formula, space group, case, theory, volume per atom [A^3/atom]
CeTiGe2, P4/mmm, -, DFT-r2SCAN, 21.4
Y2CoVN4, P2_1/m, -, DFT-r2SCAN, 14.1
Ba3Sn3Bi4, P21/m, -, DFT-r2SCAN, 38.7
BaMoS3, P-1, -, DFT-r2SCAN, 24.2
LaGaWO6, P2_1/m, -, DFT-r2SCAN, 12.8
CuPdTe3, R-3m, -, r2SCAN+rVV10, 23.9
VRu3Ge2, P-3m1, -, DFT-r2SCAN, 13.5
Ta4C3, R-3m, -, DFT-r2SCAN, 12.3
Al23Sn12BAs23N, P3, no spin, r2SCAN+rVV10, 24.5
MgInSiN3, P2_1, -, DFT-r2SCAN, 12.1
W2Fe6C, Pmmm, -, DFT-r2SCAN, 12.0
Zr3NS4O17F5, P1, -, DFT-r2SCAN, 14.6
Cr2Sn, P4/nmm, -, r2SCAN+rVV10, 17.5
GeWTe3, P312, -, r2SCAN+rVV10, 27.1
YRuGaSb3, I4/mmm, -, r2SCAN+rVV10, 22.9
MnCo2B, Amm2, -, DFT-r2SCAN, 10.1